Simulation summary

PBEsol+D3(BJ) predicts that ordered In0.375Ga0.125Al0.5As (space group Pm) has a computed max. energy gap near E_F of 0.663 eV and a computed HOMO-LUMO gap of 0.663 eV.

optB88-vdW predicts that the (100) facet of Zr5Ru (space group C2/m) (20.5 Å film) has a work function φ of 3.0 eV.

r2SCAN predicts that the (110) facet of Heusler Rh2CuSn (6.5 Å film) has a density of states within about 0.2 eV of the Fermi energy of 0.822 states/eV per atom.

r2SCAN+D3(BJ) predicts that a neutral S vacancy (next to 2 Hf and 1 V) in HfVS2Se2 (space group Cm) (36-atom cell) has an average outward breathing displacement of the defect's nearest neighbours of 0.374 angstrom and a max. displacement of host atoms of 0.458 angstrom.